First-principles data

Formula; Symmetry; Functional; Mean electron effective mass [electron masses]
ordered Sc0.4In0.4Ga0.2N; R3m; PBEsol; 0.45